[PBEsol] AcFeO6Br [P312]: net magnetic moment = 0.2 μB per atom
[r2SCAN] CrPt6Sn [P4/mmm], on the lattice of CrRh6Sn: net magnetic moment = 0.4 μB per atom